Computed values

| Formula | System | Functional | Remark | Result |
|---|---|---|---|---|
| Zn on Ga's site with added H near the interface of Si3N4 on the polar faces of GaN | 3.5 Å into the GaN from interface 1, the Ga face, (0001), of GaN against Si3N4 | HISS | one site in one model; its depth differs with its charge; not checked against measurements | passivation energy referenced to molecular H2 (negative = exothermic, EF at mid-gap of GaN) -1.50 eV |
| Ga vacancy with added 3 H near the interface of Si3N4 on the polar faces of Al0.25Ga0.75N | 3.2 Å into the Al0.25Ga0.75N from interface 1, the metal face, (0001), of Al0.25Ga0.75N against Si3N4 | r2SCAN | one site in one model; not checked against measurements | passivation energy referenced to molecular H2 (negative = exothermic, EF at mid-gap of Al0.25Ga0.75N) -6.42 eV |
| Al on Ga's site with added H near the interface of amorphous Al2O3 on β-Ga2O3(-201) | 2.3 Å into the β-Ga2O3 from interface 1 | HISS | one site in one model; its depth differs with its charge; not checked against measurements | passivation reaction energy (negative if exothermic) exchanging atoms with H2 molecules (Fermi level at mid-gap of β-Ga2O3) -1.07 eV |
| Se vacancy with added 2 H near the interface of amorphous Al2O3 on monolayer WSe2 | 1.6 Å into the monolayer WSe2 from interface 1 | HISS | one site in one model; includes a wider rearrangement of the stack; not checked against measurements | passivation energy relative to molecular H2, EF at mid-gap of single-layer WSe2, negative when exothermic -1.09 eV |